harmonic transition-state theory on r²SCAN+rVV10//rev-vdW-DF2 run on the reaction PhEt* + O* → cyclo[C(CHCH3)CHCHCHCHCH]* + OH* on Ru(10-11), PhEt: ethylbenzene (remark: the same calculation in rev-vdW-DF2 missed its lab check on barriers) finished: log10 of the forward rate constant in s⁻¹ (200 °C, per site at unit coverages) = 0.2, log10 of the forward rate constant in s⁻¹ (300 °C, per site at unit coverages) = 2.5, log10 of the forward rate constant in s⁻¹ (400 °C, per site at unit coverages) = 4.1, log10 of the backward rate constant in s⁻¹ (300 °C, per site at unit coverages) = 1.7
harmonic transition-state theory on rev-vdW-DF2 run on N₂_ad → 2 N_ad on Rh(111) (remark: this method missed its lab check on barriers) finished: log10 of the forward rate constant in s⁻¹ (200 °C) = -10.5, log10 of the forward rate constant in s⁻¹ (300 °C) = -6.6, log10 of the forward rate constant in s⁻¹ (400 °C) = -3.8, log10 of the backward rate constant in s⁻¹ (300 °C, per site at unit coverages) = -8.3, log10 of the reaction probability per collision from the gas (300 °C) = -16.7